Simulation summary

When Re4TiW2 (I4mm) is calculated with PET-MAD-S 1.6 (machine-learned potential), the minimum optical phonon frequency ω_min at the Γ point (imaginary modes negative) is 66.06 1/cm.

We ran r²SCAN on Si4Ti3V2 (P2_1/c) and found that its minimum first-shell distance around V is 2.551 Å and its longest V–neighbour distance in the first coordination sphere is 2.709 Å.

We ran GGA-PBEsol on AsBi2ClSe (I-4m2) and found that its DOS near EF (about ±0.2 eV) is 0.117 states/eV per atom.

When Al2GaIn5N2P6 (Cm) (-2% uniaxial strain along [001]) is calculated with r²SCAN, the longest In–neighbour distance in the first coordination sphere is 2.565 Å and the mean transverse strain ε_trans is 0.579 %.

We ran r²SCAN on As4Ga3In4P3 (R3m) (at 3 GPa) and found that its calculated E_gap is 0.51 eV.

We ran MACE-MPA-0 (machine-learned potential) on AlCu3Nb (Cmcm) and found that its formation enthalpy is -0.07 eV per atom.

When C2N2Nb3W (P3m1) is calculated with HSE, the V/N is 10.7 Å³ per atom.

We ran DFT-LDA on Ta7Co (Pm-3) and found that its DOS near EF (about ±0.2 eV) is 1.022 states/eV per atom.